Computed values

When substitutional Al on the Ga sublattice at an anti-phase boundary on (110) in gallium(III) phosphide in F-43m (boundary with a lateral offset from the ideal structure, 0 charge state, energy at its bulk site set to zero) is calculated with PBEsol on rescaled r²SCAN geometries (VASP) (remark: not checked against measurements), the site energy at 0.9 Å from the fault center with 3 P and 1 Ga neighbors is 0.297 eV, the E<sub>seg</sub> (2.9 Å from the fault midplane, coordinated by 4 P) is 0.011 eV and the E<sub>seg</sub> (4.9 Å from the fault midplane, coordinated by 4 P) is 0.003 eV. We ran HSE06 on r²SCAN geometries (VASP) on interstitial lithium at an intrinsic stacking fault on the (111) plane of gallium(III) arsenide in F-43m (charge state +1, relative to its most stable bulk site on the lower-energy side of the polar fault) (remark: not checked against measurements; a relaxation didn't converge; uncertain by about 0.005 eV from the potential step across the fault) and found that its defect site energy at a distance of 1.6 Å from the central plane of the fault in the cation-face direction (coordination: 3 As, 3 Ga) is -0.020 eV. When P on Ge's site at the extrinsic stacking fault on (111) in Ge in Fd-3m (charge +1, relative to its site in the bulk) is calculated with PBEsol on rescaled r²SCAN geometries (VASP) (remark: not checked against measurements), the site energy at 1.2 Å from the fault center (cubic stacking) is -0.019 eV and the relative energy of the site with local hexagonal stacking at a distance of 2.0 Å from the middle of the fault is -0.023 eV. When one Ge atom replacing one Si atom at the (0001)-plane stacking fault SF(4,1) in silicon carbide in P6<sub>3</sub>mc (4H polytype, Zhdanov notation read toward the Si face, charge state 0, relative to the same defect at the bulk h site) is calculated with PBEsol on rescaled r²SCAN geometries (VASP) (remark: not checked against measurements), the E<sub>seg</sub> (cubic stacking, 0.3 Å from the fault midplane toward the cation face) is 0.018 eV, the site energy at 2.2 Å from the fault center toward the anion face (cubic stacking) is 0.017 eV and the E<sub>site</sub> at d = 2.8 Å from the fault center (cation-face side, hexagonal layer) is 0.000 eV. We ran r²SCAN (VASP) on Si-site Hf at the (111) ESF in silicon in Fd-3m (defect charge 0, its bulk site taken as zero) (remark: not checked against measurements; a lower structure may be missing) and found that its site energy at 1.2 Å from the fault center (cubic stacking) is -0.426 eV, its relative energy of the site with local hexagonal stacking at a distance of 2.0 Å from the middle of the fault is -0.031 eV, its relative energy of the site with local hexagonal stacking at a distance of 4.3 Å from the middle of the fault is -0.045 eV, its site energy at 5.1 Å from the fault center (cubic stacking) is -0.422 eV and its site energy at 13.8 Å from the fault center (cubic stacking) is 0.001 eV. When Ta on Ru's site at the intrinsic stacking fault on (111) in Ru in Fm-3m (relative to its site in the bulk) is calculated with r²SCAN (VASP) (remark: not checked against measurements), the relative energy of the site with local hexagonal stacking at a distance of 1.1 Å from the middle of the fault is 0.213 eV, the site energy at 3.2 Å from the fault center (cubic stacking) is 0.053 eV, the site energy at 5.4 Å from the fault center (cubic stacking) is -0.047 eV and the site energy at 9.8 Å from the fault center (cubic stacking) is 0.003 eV.